First-principles data

compound	space group	case	theory	remark	result	experimental value
CuSn2	Fm-3m, #225	-	r2SCAN	doubtful	density of states N(E) averaged over approximately EF ± 0.2 eV 0.448 states/eV per atom; mean magnitude of the group velocity on the Fermi surface 11.48 10⁵ m/s	-
AlGaSSe2	P1, #1	-	r2SCAN	-	calculated band-gap energy 2.39 eV	-
TiCo2B4	Immm	-	PBEsol+DMFT	-	largest persistent d-electron local moment in the paramagnet 0.145 μB; largest instantaneous d-shell magnetic moment 1.562 μB; m*/m_band 1.261	-
Fe4Co4PtNi	Amm2, #38	uniaxial [001] strain of -1.5%	PBEsol	-	density of states N(E) averaged over approximately EF ± 0.2 eV 1.120 states/eV per atom; DOS spin polarization near EF -35.40 %; maximum local spin moment 2.614 μB; energy relative to the unstrained structure 1.342 meV atom⁻¹; axial stress under uniaxial loading (tensile positive) -2.094 GPa	-
ScKS2O8	C2/m, #12	-	PBEsol	-	median optical transition energy E_med 10.91 eV	-
C23H11F5Se2S2	P-1, #2	-	HSE06+D3(BJ)	-	calculated band-gap energy 2.33 eV	-
VCdBr4	C2/m	spins parallel	PBEsol+U	-	maximum local spin moment 2.608 μB	-
LaY2Sc3O9	Cm, #8	at the lattice parameters of LaY2Lu3O9	PBEsol	-	calculated band-gap energy 3.17 eV	-
Ru2CoAl2	I4/mmm, #139	-	HSE06	-	net magnetic moment μ 0.55 μB per atom	-
Ag3LaAs2	P-3m1, #164	-	PBEsol	-	volume 20.1 Å^3/atom	-
Li2LaYS4	I-4m2, #119	-	PBEsol	-	direction-averaged hole mass mh (harmonic mean) 1.061 m_e	-
zinc telluride	P4_2/mnm, #136	-	r²SCAN+D3(BJ)	-	strong-absorption onset (α = 10 μm⁻¹) 2.983 eV; optical reflectance for 589 nm light 27.18 %; index of refraction n for 589 nm light 3.177; extinction coefficient k at 589 nm 0.052; index of refraction n for 193 nm light 1.619; extinction coefficient k at 193 nm 2.498	ZnTe (cubic, point group -43m, F-43m): refractive index 2.93 (single crystal, at 690 nm)
W4Se5Te3	Cm, #8	+3.6% strain along the [010] axis, no transverse cell relaxation	rev-vdW-DF2	-	direction-averaged hole mass mh (harmonic mean) 0.986 m_e; energy relative to the unstrained structure 13.40 meV atom⁻¹; axial stress under uniaxial loading (tensile positive) 5.106 GPa	-
Be5STe4	Imm2, #44	-	r2SCAN	-	ΔEf -0.57 eV/atom	-
Sb4GaAs5	I-4, #82	-	MGGAC	-	calculated band-gap energy 0.41 eV	-
TiNbN2	P4/mmm, #123	-	r2SCAN	-	volume 10.2 Å^3/atom	-
Zr10CrW	P-1, #2	+1.6% (001) biaxial strain	HSE06	-	calculated band-gap energy 0.00 eV	-
Mn5CuGe2	Amm2, #38	uniaxial [010] strain of -3%	MACE-MPA-0 (machine-learned potential)	-	volume 12.2 Å^3/atom	-
Ba2SrZr2TiO9	P-3m1, #164	-	AM05	-	calculated band-gap energy 2.50 eV	-
Ga2Al2P3Sb	Cm, #8	-	r²SCANh	-	volume 22.2 Å^3/atom	-
Re2AlGaSi2	P2_1/m, #11	-	HSEsol	-	calculated band-gap energy 0.95 eV	-
CaCdOS	P63mc	+1.5% uniaxial strain along [0001]	r2SCAN	-	average electron effective mass 0.29 m_e	-
calcia	-	+2.4% strain along the [110] axis, no transverse cell relaxation	HSE06	-	calculated band-gap energy 5.25 eV	unstrained CaO (rocksalt, Fm-3m): band gap 6.9 eV
La3Pt7Pd2	R-3m, #166	-	PBEsol	-	density of states N(E) averaged over approximately EF ± 0.4 eV 0.639 states/eV per atom; GH 59.45 GPa; isotropic Young's modulus in the Voigt–Reuss–Hill (VRH) scheme 159.8 GPa; C11 269.6 GPa; C12 139.1 GPa; C13 114.4 GPa	-